{"formula": "Ga5Ag2Ba", "sg": "Immm", "xc": "DFT (r2SCAN)", "unscreened plasma frequency [eV]": 5.12, "RMS Fermi velocity [×10⁵ m/s]": 7.79, "resistivity–mean free path product (ρλ) [×10⁻¹⁶ Ω m²]": 15.5, "ħω_p,min [eV]": 4.66, "ω_p,max [eV]": 5.64, "ρ_0λ along the best axis [×10⁻¹⁶ Ω m²]": 13.2}